With PBE, we obtain for the tungsten carbide (101̄0) surface (P6₃/mmc) (7.6 Å film) a surface energy per unit area of 2.5 J m-2. When WC (P-6m2) is measured, the mean surface energy is 2.8 J/m². With PBEsol, we obtain for the FeCoB₂ (010) surface (Pmc2₁) (11.7 Å film) a surface energy per unit area of 3.5 J m-2. Calculations on the Ag₂In₅ (001) surface (C2/m) (7.1 Å film) with PBEsol yield a surface energy per unit area of 0.5 J m-2. Calculations on the (001) surface of rock-salt LiBr (Fm-3m) (16.2 Å film) with LDA yield a surface energy per unit area of 0.2 J m-2. Calculations on the InGaS₂ (100) surface (Pmn2₁) (7.5 Å film) with PBEsol yield a surface energy per unit area of 0.5 J m-2. With PBEsol, we obtain for the (11-20) surface of TaNbC2 (P-6m2) (4.5 Å film) a surface energy per unit area of 2.8 J m-2. With SevenNet-l3i5 (machine-learned potential), we obtain for the corundum-type gallium(III) oxide (0001) surface (6.7 Å film) a surface energy per unit area of 0.8 J m-2. With PBE, we obtain for the Y₂ScAlN₄ (112̄0) surface (R3m) (8.2 Å film) a surface energy per unit area of 1.9 J m-2. With PBEsol, we obtain for the Pt₂GeSi (010) surface (Pmc2₁) (12.0 Å film) a surface energy per unit area of 2.0 J m-2. With PBE, we obtain for the YLuN₂ (110) surface (P4/mmm) (4.7 Å film) (remark: doubtful: it includes the strain energy of another functional's geometry) a surface energy per unit area of 1.0 J m-2. With PBEsol, we obtain for the ε-iron monosilicide (001) surface (4.4 Å film) a surface energy per unit area of 2.5 J m-2. Calculations on the (110) surface of TiMoSi4 (F222) (6.1 Å film) with RPBE (remark: doubtful: it includes the strain energy of another functional's geometry) yield a surface energy per unit area of 2.1 J m-2. Calculations on the potassium phosphide (0001) surface (P6₃/mmc) (15.2 Å film) with PBEsol (remark: doubtful: it includes the strain energy of another functional's geometry) yield a surface energy per unit area of 0.2 J m-2. Calculations on the aluminum tantalate (110) surface (C2/m) (10.9 Å film) with PBE yield a surface energy per unit area of 0.9 J m-2. Calculations on the CoAuGeSi (100) surface (Pmn2₁) (3.6 Å film) with PBEsol yield a surface energy per unit area of 1.2 J m-2. Calculations on the α-cristobalite silica (100) surface (P4₃2₁2) (10.1 Å film) with PBE (remark: doubtful: it includes the strain energy of another functional's geometry) yield a surface energy per unit area of 1.9 J m-2. Experimentally, SiO2 (amorphous) has a mean surface energy of 0.26 J/m² (296 K, total surface energy, anhydrous, heat of solution). Calculations on the lithium nitride hydride (001) surface (I4₁/a) (7.4 Å film) with WC (remark: doubtful: it includes the strain energy of another functional's geometry) yield a surface energy per unit area of 0.9 J m-2. Calculations on the VPtSi (110) surface (F4̄3m) (10.2 Å film) with revPBE (remark: doubtful: it includes the strain energy of another functional's geometry) yield a surface energy per unit area of 1.5 J m-2. With MACE-MPA-0 (machine-learned potential), we obtain for the Pt₃Pd₂ (001) surface (C2/m) (4.4 Å film) a surface energy per unit area of 1.8 J m-2. With LDA, we obtain for the NiCu₂ (100) surface (Immm) (6.2 Å film) (remark: doubtful: it includes the strain energy of another functional's geometry) a surface energy per unit area of 2.4 J m-2. Calculations on the Ga₃AlP₂As₂ (010) surface (Cm) (3.9 Å film) with r2SCAN (remark: doubtful: it includes the strain energy of another functional's geometry) yield a surface energy per unit area of 0.7 J m-2. Calculations on the TiNbCN (110) surface (P4/mmm) (4.3 Å film) with PBEsol yield a surface energy per unit area of 1.7 J m-2. With PBE, we obtain for the (010) surface of CrB-type YGe (Cmcm) (16.1 Å film) a surface energy per unit area of 1.0 J m-2. With PBE, we obtain for the TaNbSb₂ (100) surface (Imm2) (3.7 Å film) (remark: doubtful: it includes the strain energy of another functional's geometry) a surface energy per unit area of 1.2 J m-2. Calculations on the hexagonal vanadium disilicide (0001) surface (12.6 Å film) with PBEsol yield a surface energy per unit area of 2.4 J m-2. Calculations on the PtPdTe₄ (010) surface (P2₁/c) (13.5 Å film) with PBEsol yield a surface energy per unit area of 0.4 J m-2. Calculations on the Ga₄AlP₅ (112̄0) surface (R3m) (5.8 Å film) with PBEsol yield a surface energy per unit area of 1.0 J m-2. Calculations on the GaAl₂PAs₂ (112̄0) surface (P3m1) (5.9 Å film) with PBEsol yield a surface energy per unit area of 0.9 J m-2. Calculations on the HgLiTe (100) surface (Pnma) (7.8 Å film) with r2SCAN (remark: doubtful: it includes the strain energy of another functional's geometry) yield a surface energy per unit area of 0.3 J m-2. With LDA, we obtain for the (11-20) surface of InAlSb2 (R3m) (6.8 Å film) (remark: doubtful: it includes the strain energy of another functional's geometry) a surface energy per unit area of 0.6 J m-2. With PBEsol, we obtain for the AlCu (010) surface (P2₁/m) (5.4 Å film) a surface energy per unit area of 1.5 J m-2. Calculations on the TiTaRu₂ (110) surface (Fm3̄m) (8.8 Å film) with LDA (VWN) (remark: doubtful: it includes the strain energy of another functional's geometry) yield a surface energy per unit area of 2.6 J m-2.